Formula & Symmetry & System & Theory & Remark & Result \\
\hline
bismuth telluride & - & neutral vacancy on the bismuth sublattice (V$_{\mathrm{Bi}}$) (6-fold site) in a sheet, 30-atom cell & DFT-PBEsol & doubtful & work function 4.10 eV \\
manganese diboride & P6/mmm, No. 191 & boron-site aluminum (Al$_{\mathrm{B}}$), 1 in 16 & DFT-r2SCAN & doubtful & density of states within about 0.4 eV of the Fermi level 0.160 states/eV per atom; net spin moment of the cell 0.001 μB; largest spin moment on one atom 3.021 μB \\
Ir4Ga3Al & P4/mmm & neutral Ir-on-Al antisite, 32-atom cell & DFT-HSE06 & - & density of states within about 0.4 eV of the Fermi level 0.290 states/eV per atom \\
Co$_{2}$Ni$_{2}$Cu & P-3m1, No. 164 & - & optPBE-vdW & - & density of states within about 0.2 eV of the Fermi level 0.890 states/eV per atom; spin polarisation near the Fermi level -61.39 %; largest spin moment on one atom 1.589 μB \\
Sr$_{3}$Cd$_{2}$P$_{4}$ (010) & C2/m, No. 12 & 6.4 Å film & DFT-r2SCAN & doubtful: the cells may differ in a second way, such as a distortion that only some of them made, so their differences needn't come from the stated change & surface energy 0.89 J/m² \\
1T-titanium disulfide & - & titanium-site rhodium (Rh$_{\mathrm{Ti}}$), 1 in 9 & r²SCAN-L & doubtful: it includes the strain energy of another functional's geometry & substitution energy 3.37 eV \\
Co$_{4}$Zn (110) & I4/m, No. 87 & 11.8 Å film & DFT-HSE06 & doubtful: it includes the strain energy of another functional's geometry & surface energy 1.83 J/m² \\
CaMg5Ag2 & Immm & (100) surface, 5.4 Å film & DFT-HSE06 & - & theoretical band gap 0.00 eV \\
Ba₂CuZnO₄ & P4/mmm & B substituting for Zn, substituted fraction x = 1/4 & DFT-r2SCAN & - & density of states within about 0.4 eV of the Fermi level 0.160 states/eV per atom \\
α-Sr$_{2}$VO$_{4}$ & - & vanadium-site manganese (Mn$_{\mathrm{V}}$), 1 in 5 & DFT-r2SCAN & - & density of states within about 0.4 eV of the Fermi level 0.200 states/eV per atom; spin polarisation near the Fermi level 84.92 %; net spin moment of the cell 6.924 μB; largest spin moment on one atom 2.566 μB \\
CaPtAuAl$_{2}$ & P4/nmm, No. 129 & neutral calcium antisite on the gold site (Ca$_{\mathrm{Au}}$), 30-atom cell & HSEsol & - & density of states within about 0.4 eV of the Fermi level 0.422 states/eV per atom \\
ordered In$_{0.25}$Al$_{0.75}$P$_{0.75}$As$_{0.25}$ & Cm, No. 8 & - & PET-MAD-S 1.6 (machine-learned potential) & - & volume 22.3 Å³ per atom \\
InAl$_{2}$NAs$_{2}$ & Cm, No. 8 & nitrogen-site sulfur (S$_{\mathrm{N}}$), 1 in 6 & DFT-r2SCAN & - & lattice constant a 12.79 Å; lattice constant b 3.835 Å; lattice constant c 5.345 Å; mean distance from the doped site to its 4 nearest neighbours 2.505 Å; change in volume per atom 3.576 % \\
ZrTiSnSe$_{6}$ & P3m1, No. 156 & - & rev-vdW-DF2 & - & density of states within about 0.4 eV of the Fermi level 0.260 states/eV per atom \\
LaYS2 & R-3m & (11-20) surface, 5.9 Å film & DFT-PBEsol & - & work function 2.46 eV \\
Cd$_{2}$ZnTe$_{3}$ & Pm, No. 6 & - & DFT-HSE06 & - & theoretical widest gap near the Fermi level 1.633 eV; theoretical gap between filled and empty levels 1.633 eV \\
orthorhombic perovskite zinc metagermanate (001) & - & 10.0 Å film & DFT-HSE06 & - & electron affinity 4.92 eV \\
Ca$_{2}$RhAgN & P4/mmm, No. 123 & - & MACE-MPA-0 (machine-learned potential) & - & bulk modulus 70 GPa \\
beta-dichromium nitride & P-31m, No. 162 & - & DFT-PBEsol & - & density of states within about 0.2 eV of the Fermi level 1.004 states/eV per atom \\
WRu$_{2}$Zn (110) & P4/mmm, No. 123 & 4.3 Å film & optB88-vdW & - & work function 5.03 eV \\
FeCo$_{3}$Pd$_{3}$ (010) & Imm2, No. 44 & 3.5 Å film & DFT-r2SCAN & - & density of states within about 0.2 eV of the Fermi level 0.694 states/eV per atom; spin polarisation near the Fermi level -50.29 %; largest spin moment on one atom 3.292 μB \\
antimony trisulfide & - & neutral sulfur antisite on the antimony site (S$_{\mathrm{Sb}}$) (site 2 of 2) in a sheet, 30-atom cell & SOGGA & - & theoretical widest gap near the Fermi level 0.390 eV; theoretical gap between filled and empty levels 0.000 eV \\
Ti4InSiC2 & P-6m2 & germanium incorporated on the carbon sublattice (Ge_C), site fraction 1/8 & DFT-HSE06 & - & density of states within about 0.4 eV of the Fermi level 0.328 states/eV per atom \\
ordered Al$_{1.25}$Ga$_{0.75}$GeO$_{5}$ & P1, No. 1 & - & PBEsol+D3(BJ) & - & hole mass (harmonic mean over directions) 2.848 m_e \\
HfWO$_{4}$ (100) & P4/nmm, No. 129 & 5.3 Å film & DFT-r2SCAN & doubtful: the cells may differ in a second way, such as a distortion that only some of them made, so their differences needn't come from the stated change & work function 3.38 eV \\
ordered Sn$_{0.5}$Si$_{3.5}$C & Cm, No. 8 & - & GFN1-xTB (tight binding) & - & density of states within about 0.4 eV of the Fermi level 0.104 states/eV per atom \\
VFe$_{4}$AlSi$_{2}$ (11-20) & R-3m, No. 166 & 5.9 Å film & DFT-PBEsol & - & surface energy 2.84 J/m² \\
La$_{2}$GaTe & Cmcm, No. 63 & - & DFT-r2SCAN & - & density of states within about 0.2 eV of the Fermi level 0.657 states/eV per atom \\
NdFe4P12 & Im-3 & neutral Fe vacancy, 34-atom cell & DFT-PBEsol & - & mean outward shift of the defect site's first shell of neighbours -0.002 Å; largest shift of a host atom 0.026 Å \\
Li2HOCl & P4mm & - & r²SCAN+D3(BJ) & - & hole mass (harmonic mean over directions) 1.395 m_e \\
BaSrPtGe & R3m & (11-20) surface, 6.6 Å film & HSE12s & - & density of states within about 0.2 eV of the Fermi level 0.855 states/eV per atom \\
GeTeSe & P21/c & - & rev-vdW-DF2 & - & mean distance from Te to its 2 nearest neighbours 2.630 Å \\